Simulation summary

The point defect Pb(Ge) in rutile GeO2 [P4_2/mnm] was studied in HSE06, where its only stable charge state equals 0.00 e.

The reaction O-H* + MoCl5 → O-MoCl4* + HCl at a full inhibitor layer of hexanethiol (bound by HexSH + OH* → C6H13S* + H2O; 4.5 per nm²), less one molecule per cell, on amorphous Al2O3 with 7.2 OH per nm² (1.11 nm² cell, gas at 10 Pa) was studied in transition-state theory on HSE06-D3(BJ)//r2SCAN+rVV10 (remark: not checked against measurements; one patch of a glass that a learned potential made; the slab has a lower form; with estimated vibrations), where its log10 of the rate constant from the adsorbed state in s⁻¹ at 400 °C equals -0.8.

Within r2SCAN with half a core hole, an O atom (neighbours Ga at 1.84 Å (which has 4 O), Ga at 1.95 Å (5 O), In at 2.12 Å (6 O)) in amorphous InGaZnO4 (defect-free, quenched sample 7, rearranged to a lower form, 1 eV broadening, energy scale calibrated to ZnO's measured peak) (remark: such values missed their lab check; a learned potential made the glass) is found to have an O K-edge absorption threshold (taken at a cross-section of 0.25 Mb) of 532.05 eV, a normalized first moment of the O K-edge XAS spectrum over 528–548 eV of 539.16 eV, a X-ray absorption peak energy Ep (O K edge, 1st of 3 peaks) of 534.4 eV, a photon energy of O K-edge absorption peak 2 of 3 of 537.2 eV and an O K-edge absorption peak energy (3rd of 3 peaks) of 541.5 eV.

The point defect V(O) in HfO4Si [I4_1/amd] (charge 0, atom: O with 1 Si at 1.65 Å and 2 Hf at 2.12 to 2.22 Å, 2.4 Å from the defect) was studied in PBEsol ΔSCF on r2SCAN geometries (remark: such values missed their lab check), where its O 1s core-electron binding energy shift (ΔCEBE) relative to the pristine lattice equals 0.19 eV.

Within r2SCAN+rVV10, the point defect Si(Hf) in 1T-HfS2 [P-3m1] is found to have a Bader charge on Si for defect charge state q = +2 of 2.69 e, a Bader charge on Si for defect charge state q = 0 of 2.43 e, a Bader charge on Si for defect charge state q = -1 of 2.11 e and a Bader charge on Si for defect charge state q = -2 of 1.90 e.

A C atom (in C4H9O; bonded to 2 H and 2 C; one of 2 alike) of reacted butanal (turned into C4H9O (with H from the slab, on Si)) on Si(100)-(2×1), with one H on each dimer atom (coverage 0.85 per nm²) was studied in HSE06 ΔSCF on r2SCAN+rVV10 geometries (remark: not checked against measurements; other products may be lower), where its core-level C 1s binding-energy shift (relative to C bonded to 2 H and 2 C in gaseous butanal, 1.52 and 1.52 Å from its heavy neighbours) equals -1.67 eV.

The etch step *Ru + *OH + HBr(g) → *Ru-Br + H2O(g) (HBr turning OH into H2O; once the site has reacted with 1 HBr) on Ru(0001), with a quarter layer of O in hcp hollows (2×2) (1.01 nm² supercell) was studied in r2SCAN+rVV10 (remark: other bonds change too; the reference surface relaxed to a lower form), where its ΔE_ZPE for the reaction, from isolated reactants to isolated products equals 0.09 eV.

Cu(111) + 1.5 Cl/nm² (adsorbed on the bare surface) (0.66 nm² supercell) was studied in r2SCAN+rVV10, where its initial-state mean Bader charge of the surface copper atoms that go on to bond 1 added Cl equals -0.03 e, its ⟨q_Bader⟩ after modification, surface Cu coordinated by 1 added Cl equals 0.14 e, its initial mean bond distance to back-bonded Cu neighbors, intact bonds, for surface Cu that takes up 1 added Cl equals 2.513 Å and its dbb(Cu–Cu), mean over intact back bonds, after modification, surface Cu bonded to 1 added Cl equals 2.540 Å.

Within harmonic transition-state theory on optB88-vdW//rev-vdW-DF2, the reaction Pt(cyclo[CH2CH2CHCHCH2CHCHCH])* → Pt* + cyclo[CH2CH2CHCHCH2CHCHCH]* on Si-terminated PtSi(011) (axes b < a < c) (remark: the same calculation in rev-vdW-DF2 missed its lab check on barriers; a much lower path may exist; no saddle, and the path may rise further) is found to have a log10 of the forward rate constant in s⁻¹ at 200 °C of 1.4, a log10 of the forward rate constant in s⁻¹ at 300 °C of 3.6 and a log10 of the forward rate constant in s⁻¹ at 400 °C of 5.1.

Within CCSD(T)//ωB97X-D3(BJ), the electron-impact fragmentation of Ru(C2H4)(CO) gas into the anion Ru(CO)⁻ and the cation C2H4⁺ (remark: not checked against measurements; some of this molecule's thresholds have a large triples correction; a ground state's spin is unsure; spin-contaminated) is found to have a thermodynamic threshold energy at 0 K of 10.77 eV.

Within ωB97M(2)//PBE0-D3(BJ), the gas-phase reaction AlCl2(NHMe) → AlHCl2 + HN=CH2 (remark: not checked against measurements) is found to have a reaction enthalpy at 298 K of 197.8 kJ/mol.

Methoxo(methyl)bis(methylcyclopentadienyl)hafnium adsorbed on a full inhibitor layer of acetic acid (bound by AcOH + OH* → C2H3O2* + H2O; 6.7 per nm²) on amorphous HfO2 with 6.7 OH/nm² (at a gas pressure of 10 Pa, in a 1.19 nm² simulation cell) was studied in transition-state theory on ωB97M-V//r2SCAN+rVV10 (remark: not checked against measurements; one patch of a glass that a learned potential made; with estimated vibrations), where its log10 of the fractional coverage of physisorbed or chemisorbed intact molecules in equilibrium with the gas at 250 °C, not counting reactions equals -5.9.

a single Ta dopant replacing a host atom 2.2 Å under the Ir(111) surface was studied in RPBE on rescaled rev-vdW-DF2 geometries (remark: the same calculation in rev-vdW-DF2 missed its lab check on pure metals), where its E_sub (Ta replacing Ir, solid Ta and Ir as references) equals -2.81 eV and its E_seg (vs. equivalent site 4.4 Å deep, negative when this site is preferred) equals -0.62 eV.

C2/m β-Ga2O3 with 1.67% Ta substitution on the Ga sublattice (6.3×10²⁰ dopants/cm³) (neutral impurity under periodic boundary conditions, site surrounded by 6 O, cell held at the undoped r2SCAN lattice, without spin-orbit coupling) was studied in TASK on r2SCAN geometries (remark: not checked against measurements), where its mean energy of the majority-spin Ta d level in the conduction band (above the valence band edge) equals 5.14 eV, its bottom of the majority-spin Ta d level in the conduction band (above the valence band edge) equals 5.11 eV, its top of the majority-spin Ta d level in the conduction band (above the valence band edge) equals 5.16 eV, its filling of the majority-spin Ta d level in the conduction band equals 0.0 % and its share on Ta of the majority-spin Ta d level in the conduction band equals 76 %.

Ta(CH3O)3(a) → Ta(CH3O)2(a) + CH3O(a) at the Al-terminated Al3Ta(110) surface was studied in r2SCAN+rVV10//rev-vdW-DF2 (remark: the same calculation in rev-vdW-DF2 missed its lab check), where its forward barrier Ea,fwd, referenced to the adsorbed reactant equals 0.87 eV.

the gas-phase dissociative ionization e⁻ + SiEt2Cl → SiEtCl + C2H5⁺ + 2 e⁻ was studied in PBE0-D3(BJ)//ωB97X-D3(BJ) (remark: not checked against measurements), where its thermodynamic threshold energy at 0 K equals 10.51 eV.

Within ωB97M-V//ωB97X-D3(BJ), the gas-phase dissociative ionization e⁻ + ZnCl(NMe2) → ZnCl + NMe2⁺ + 2 e⁻ (remark: not checked against measurements; unsure, as CCSD(T) disagrees; a ground state's spin is unsure; the ion is taken intact, though it has a lower isomer) is found to have a thermodynamic threshold energy at 0 K of 11.64 eV.

Within r2SCAN, S substituted for Al at the (211) twin boundary of θ-phase CuAl2 (substitutional solute on the Al sublattice at the boundary plane, 0.74 nm²/solute) (remark: not checked against measurements; the solute relaxes over 1 Å off that site) is found to have an impurity segregation energy with respect to a substitutional lattice site in bulk CuAl2 (negative if bound) of -0.04 eV.

SiH2I2* → SiH2I* + I* on the Si-terminated C54-TiSi2(111) surface was studied in harmonic transition-state theory on r2SCAN+rVV10//rev-vdW-DF2 (remark: the same calculation in rev-vdW-DF2 missed its lab check on barriers; a pose with a barely broken bond is lower; it probably has a faster way to split), where its log10 of the forward rate constant in s⁻¹ at 200 °C equals 8.4, its log10 of the forward rate constant in s⁻¹ at 300 °C equals 9.1 and its log10 of the forward rate constant in s⁻¹ at 400 °C equals 9.7.

Within r2SCAN, interstitial F in MgO [Fm-3m] (in the lowest form on its migration path) (remark: not checked against measurements) is found to have a lowest principal value of the elastic dipole tensor for q = +1, EF = E_VBM (positive = expansive) of 11.4 eV, an elastic dipole tensor, middle principal component, q = +1, EF at VBM, positive if the defect expands the lattice of 14.5 eV and a P1 in the +1 charge state for EF = Ev (elastic dipole principal values ordered P1 ≥ P2 ≥ P3, positive for dilatation of the crystal) of 21.9 eV.

the gas-phase reaction GaH3(thf) → GaH3 + THF (thf: tetrahydrofuran) was studied in PBE0-D3(BJ) (remark: this method missed its lab check), where its bond dissociation enthalpy at 298 K equals 66.1 kJ/mol and its ΔS_rxn at 298 K and 1 bar equals 130 J/(mol K).

Within scalar-relativistic ωB97M-V, an isolated Ta⁰–Ir⁰ atom pair (state: lowest found, energy reference: free atoms) (remark: not checked against measurements; lacks spin-orbit coupling, which matters here) is found to have an interaction energy at a separation of 1.1 Å of 166.1 eV, an interaction energy at a separation of 1.2 Å of 99.22 eV, an interaction energy at a separation of 1.3 Å of 58.39 eV, an interaction energy at a separation of 1.4 Å of 32.97 eV, an interaction energy at a separation of 1.5 Å of 17.32 eV and an interaction energy at a separation of 1.6 Å of 7.772 eV.

O2 on Pt(111) was studied in detailed balance with unit sticking on optB88-vdW//rev-vdW-DF2 (remark: the same calculation in rev-vdW-DF2 missed its lab check on binding energies), where its log10 of the thermal desorption rate constant k_des in s⁻¹ at 200 °C equals 8.3, its log10 of the thermal desorption rate constant k_des in s⁻¹ at 300 °C equals 9.8 and its log10 of the thermal desorption rate constant k_des in s⁻¹ at 400 °C equals 10.7.

A recoiling Si atom in Si3N4 (β-Si3N4 structure, bonded to 4 N, 182-atom cell at 0 K, kicked about 3° off [-1010], 55° from pointing at a bonded neighbour, on a line that passes 0.9 Å from the N atom 3.2 Å ahead, one trajectory after a recoil of 74 eV) was studied in PBEsol on r2SCAN geometries (remark: not checked against measurements), where its trajectory's peak potential energy above that of the defect-free crystal equals 50.89 eV.

Within transition-state theory on r2SCAN+rVV10, the reaction EtOH → OEt* + H* (by O-H scission, opening one of the surface's Si-O bonds; EtOH = ethanol) on amorphous SiO2 with 4.1 OH per nm² (1.45 nm² cell, gas at 10 Pa) (remark: this method missed its lab check on sticking probabilities; a lower path may exist; one patch of a glass that a learned potential made; the slab has a lower form; with estimated vibrations) is found to have a base-10 logarithm of the Arrhenius A factor for reaction from the adsorbed precursor state in s⁻¹ at 250 °C of 13.0 and a log10 of the rate constant from the adsorbed state in s⁻¹ at 250 °C of 0.5.

A suspended (100)-oriented film, 1.24 nm in thickness, of CoSi2 [Fm-3m] (9 atomic layers, Si-terminated on both sides, ordered N adlayer of 7.1 atoms/nm² on the top surface) was studied in RPBE on rescaled r2SCAN geometries (remark: this method missed its lab check on elements' work functions), where its electron work function W, mean of the top and bottom sides equals 4.84 eV.

Within PBEsol, LuSi [Cmcm] (remark: not checked against measurements) is found to have a ρ₀λ product along a (constant mean free path approximation) of 44.0 ×10⁻¹⁶ Ω m², a ρ₀λ product along b (constant mean free path approximation) of 29.5 ×10⁻¹⁶ Ω m², a resistivity–mean free path product for transport along c, constant-λ approximation of 7.31 ×10⁻¹⁶ Ω m² and a product of bulk resistivity and electron mean free path, averaged over current directions, with constant mean free path of 15.5 ×10⁻¹⁶ Ω m².

Within ωB97X-D3(BJ), the initial complex of SiH2Cl2 with AlI3 on the gas-phase ligand-exchange pathway to SiHCl2I + AlHI2 (calculated as a singlet) is found to have a ΔS with respect to the free reactants at 298 K and 1 bar of -154.4 J/(mol K), a Cl–Al bond length (additional bond between the reactants) of 2.44 Å, a MBO(Cl–Al) for the additional bond between reactants 1 and 2 of 0.46 and a Hirshfeld charge of the first reactant fragment of 0.20 e.

RuO4 adsorbed on NH-terminated TiN(111) (a full NH monolayer on the sites of the next N layer) (surface cell area 0.93 nm²) was studied in optB88-vdW//r2SCAN+rVV10 (remark: not checked against measurements; a structure isn't fully relaxed; includes a rearrangement of the surface), where its molecular adsorption energy (negative if bound) equals -2.45 eV.

Within scalar-relativistic LDA, an isolated pair of neutral Be and Zr atoms (lowest electronic state found, relative to the separate atoms) (remark: not checked against measurements) is found to have an interaction energy at a separation of 0.8 Å of 84.19 eV, an interaction energy at a separation of 0.9 Å of 52.22 eV, an interaction energy at a separation of 1 Å of 31.96 eV, an interaction energy at a separation of 1.1 Å of 19.36 eV, an interaction energy at a separation of 1.2 Å of 11.70 eV and an interaction energy at a separation of 1.3 Å of 7.126 eV.

The reaction MoO2Cl2 → MoO2Cl* + Cl* at a full inhibitor layer of aniline (bound by aniline → C6H6N* + ½ H2; 2.6 per nm²) on pristine Mo(110) (surface cell area 1.54 nm²) was studied in optB88-vdW//r2SCAN+rVV10 (remark: not checked against measurements; the top may be a constrained point on the way into the layer), where its transition-state energy relative to the separated reactants equals -0.19 eV.

Within r2SCAN, rock salt AlN with Si on 18.8% of the cation sites and compensating vacancies on 6.25% of the cation sites (stress-free, one quasi-random Al36Si9N48 cell) (remark: the same calculation in HSE06 missed its lab check) is found to have a computed band-gap energy (counting any defect levels) of 4.4 eV.